compound; space group; system; theory; remark; result
the reaction Mo(NH3)Br2* → Mo(NH2)Br2* + H* on Mo/N-terminated β-Mo2N(001); -; -; rev-vdW-DF2; this method puts whole depositions too far uphill; reaction energy for separately adsorbed reactants and products -0.30 eV
titanium(III) nitride (TiN); Fm3̄m, No. 225; [010] step on the (100) surface, no reconstruction, monolayer-high; LDA on rescaled PBEsol geometries; the same calculation in r2SCAN+rVV10 missed its lab check; line energy of an isolated step (extrapolated from terraces 4.2 to 12.6 Å wide) 252.4 meV/Å